First-principles data

With r2SCAN meta-GGA, we obtain for an O atom (bonded to 2 In and 1 Ga; to 3 In and 1 Ga without the defect; 3.10 Å from the defect) at an O vacancy holding one H (charge -1; as H on metal; the missing O was bonded to 3 In and 1 Zn; nearest metals In at 2.1 Å, Zn at 2.3 Å, In at 2.5 Å, In at 2.8 Å and Ga at 3.0 Å) in a-InGaZnO4 (remark: not checked against measurements; a learned potential made the glass; it may ionize in a larger cell; metals trap two of the electrons, and in HSE06 such forms are almost never as stable as charge +1; includes a lasting rearrangement of the glass; without the cell's charged background, about 0.2 eV higher per unit of positive charge; with the core hole its sign may differ) an initial-state O 1s core-level binding energy shift relative to the O average in the defect-free film of 0.06 eV and an initial-state ΔBE(O 1s) vs. the same atom without the defect of -0.06 eV.
Calculations on the gas-phase dissociative electron attachment e⁻ + AlH2(NMe2) → AlH2 + NMe2⁻ with r²SCAN-D4//ωB97X-D3(BJ) (remark: not checked against measurements) yield a minimum energy thermochemically required for the reaction at 0 K of 3.37 eV.
With DFT (PBEsol), we obtain for Mn_4 cluster on the clean distorted cubic TaN(100) surface (lowest heaped or upright form) (remark: a soft, vacancy-free slab, unlike the real crystal) a shortest intracluster Mn–Mn distance of 2.28 angstrom, a d_min to surface N of 1.84 angstrom, a net atomic charge summed over the cluster, Bader method of 0.13 e, a net spin magnetization of the cluster by Hirshfeld partitioning of 3.5 Bohr magnetons and an E_adh (vs. isolated cluster at its as-adsorbed geometry, positive if bound) of 7.35 eV.
With transition-state theory on optB88-vdW//r²SCAN+rVV10, we obtain for the reaction [C5HF6O2]* + RuO4 → [C5HF6O2]O2RuO2* at a full inhibitor layer of hexafluoroacetylacetone (enol) (bound by Hhfac → C5HO2F6* + ½ H2; 2.5 per nm²) on bare Ru(0001) (1.57 nm² cell, gas at 10 Pa) (remark: not checked against measurements; the product can fall back, so it assumes a further step that takes 1 s; with estimated vibrations) a log10 of the net rate per site in s⁻¹ at 150 °C, for this reaction in the absence of competing ones of -9.9, a log10 of the net rate per site in s⁻¹ at 250 °C, for this reaction in the absence of competing ones of -10.5 and a log10 of the net rate per site in s⁻¹ at 350 °C, for this reaction in the absence of competing ones of -10.9.
With LAK, we obtain for C3 Y2 (I-43d) (r2SCAN structure) an average carrier speed at the Fermi level of 2.08 ×10⁵ m/s.
With B3LYP-D4/C-PCM with 12 explicit outer waters, we obtain for [Ta(C2H4O2)(OH)3(H2O)] in water (octahedral, singlet, ligand bound by 2 alcohol O; ligand, in any protonation state: ethylene glycol) a mean bond length from Ta to the ligand's alcohol O of 2.040 Å, a mean tantalum–oxygen distance for coordinated OH⁻ of 1.924 angstrom, a mean Ta–O(aqua) distance of 2.267 angstrom, a total number of HBs donated to the outer solvating waters of 5 and a total number of HBs accepted from the outer solvating waters of 6.
Calculations on the reaction CHC(O)CHC(C)O* + O* → CC(O)CHC(C)O* + OH* on the Mo(111) surface with rev-vdW-DF2 (remark: this method missed its lab check) yield an activation barrier with respect to the separately adsorbed reactants of 1.18 eV.
Calculations on gas-phase negative ion formation via e⁻ + CrBr2 → CrBr⁻ + Br with r²SCAN-D4//ωB97X-D3(BJ) (remark: not checked against measurements; a ground state's spin is unsure) yield a minimum energy thermochemically required for the reaction at 0 K of 1.94 eV.
Calculations on the gas-phase reaction SiH3OH → SiH2O + H2 with ωB97M(2)//PBE0-D3(BJ) (remark: the same calculation in ωB97M-V missed its lab check on main-group barriers) yield an Eyring activation enthalpy at 298 K (single step) of 272.5 kJ/mol.
Calculations on the gas-phase reaction SnF2(OH)2 → SnF(OH)2 + F with CCSD(T)//PBE0-D3(BJ) yield a BDE at 298 K of 466.4 kJ/mol.
With r²SCAN+rVV10, we obtain for the 16-cation-layer rutile (P42/mnm) SnO2(001) slab in vacuum (bare) (remark: not checked against measurements) a cation interlayer distance d_1,2, counted from the surface and averaged over the two sides of the slab of 1.273 angstrom, a cation interlayer distance d_2,3, counted from the surface and averaged over the two sides of the slab of 1.804 angstrom, a cation interlayer distance d_3,4, counted from the surface and averaged over the two sides of the slab of 1.493 angstrom, a cation interlayer distance d_4,5, counted from the surface and averaged over the two sides of the slab of 1.666 angstrom, a cation interlayer distance d_5,6, counted from the surface and averaged over the two sides of the slab of 1.563 angstrom and a cation interlayer distance d_6,7, counted from the surface and averaged over the two sides of the slab of 1.625 angstrom.
Calculations on an O atom (bonded to 2 In and 2 Zn; 2.79 Å from the defect) at interstitial H (charge +1; as a hydroxyl; nearest metals Zn at 2.3 Å, Zn at 2.5 Å, In at 2.7 Å, Zn at 2.7 Å and In at 2.9 Å) in a-InZnO (In:Zn = 1:1) with r2SCAN meta-GGA (remark: such values missed their lab check; a learned potential made the glass; includes a lasting rearrangement of the glass) yield a ¹⁷O NMR quadrupolar coupling parameter C_Q of 2.96 MHz and an EFG asymmetry parameter η of 0.42.